Simulation summary

* Ga6As4PSb (P1): PBE0 computed energy band gap 1.46 eV
* Sn2Pt2NbSc (Pmn21), (100) facet, film 4.4 angstroms in thickness: HSEsol computed energy band gap 0.34 eV
* Pt2TiHfS8 (P2/m): HSE06+D3 computed energy band gap 1.37 eV
* TlRbS (P3m1): HSE06 computed energy band gap 2.14 eV
* SbSeCl (P63mc), freestanding sheet, 1L: GW (G0W0@HSE06) computed energy band gap 2.81 eV
* Ti2BN (Cmcm), (001) facet, film 7.5 angstroms in thickness: HISS computed energy band gap 0.00 eV
* CrB-type YSi, (001) facet, film 5.7 angstroms in thickness: HSE06 computed energy band gap 0.00 eV; vs observed: bulk YSi (Cmcm): band gap = 0 eV (metallic, no gap)
* Pt8Co (I4/mmm), (100) facet, film 8.2 angstroms in thickness: GGA-PBEsol computed energy band gap 0.00 eV
* GaIn3Se2S2 (Pm), freestanding sheet, 1L: HSE06@PBE computed energy band gap 2.39 eV
* GaMo4GeC2 (P-6m2), (11-20) facet, film 6.2 angstroms in thickness: HSE06 computed energy band gap 0.00 eV
* K2RbP (Fm-3m), (110) facet, film 11.2 angstroms in thickness: HSE06 computed energy band gap 0.71 eV
* AlPtRuTi (P4mm), (110) facet, film 11.1 angstroms in thickness: HSE06 computed energy band gap 0.00 eV
* Al3Zr2 (P4/m), (110) facet, film 9.4 angstroms in thickness: HSE12s computed energy band gap 0.00 eV
* HCoOCl (P63mc), (11-20) facet, film 4.9 angstroms in thickness: HISS computed energy band gap 5.06 eV
* NbTi2Sn2S10 (C2/m): MVS computed energy band gap 0.00 eV
* Co2Ni (I41/amd), (101) surface, 10.3 Å film: r2SCAN+rVV10 computed energy band gap 0.00 eV
* AlRuMo (I4mm), (110) facet, film 4.2 angstroms in thickness: HSE12s computed energy band gap 0.00 eV
* InAu4Sb3 (Cm): GGA-PBEsol computed energy band gap 0.00 eV
* Zr3O, film, in (11-20) orientation,, ≈11 Å thick, Zr → Hf substitution at the outermost Zr sites: MVS computed energy band gap 0.00 eV
* MnSrCs2Br6 (P-3m1), (10-10) facet, film 6.7 angstroms in thickness: r2SCAN+rVV10 computed energy band gap 3.10 eV
* Mo2O3 (R-3c), (10-11) facet, film 9.7 angstroms in thickness: HSE06 computed energy band gap 0.00 eV
* Pb4SnS2Se3 (Cm), (010) surface, 4.2 Å film: GGA-PBEsol computed energy band gap 1.41 eV
* Zn4CdSe2Te3 (R3m), (11-20) facet, film 6.3 angstroms in thickness: HSE06 computed energy band gap 2.58 eV
* Zr2Hf3N4 (C2/m), (110) facet, film 12.1 angstroms in thickness: HSE06 computed energy band gap 0.00 eV